| Crystal | Space group | System | Theory | on-site IFC along the stiffest principal axis (rest of the lattice fixed) [eV/Å²] | Intermediate principal value of the onsite force-constant tensor Φ_ii (all other atoms clamped) [eV/Å²] | on-site force constant along the softest direction (all other atoms fixed) [eV/Å²] |
|---|---|---|---|---|---|---|
| wurtzite aluminium nitride | - | substitutional Ti impurity at the Al site next to a substitutional O impurity at the N site, charge -1, C1 symmetry, atom: the defect's O, with 3 Al and 1 Ti as neighbours | r2SCAN | 22.0 | 12.8 | 10.8 |
| zincblende gallium monophosphide | No. 216 | P vacancy next to a substitutional N impurity at the P site, charge +3, Cs symmetry, atom: the defect's N, with 4 Ga as neighbours | r2SCAN | 15.1 | 11.0 | 8.87 |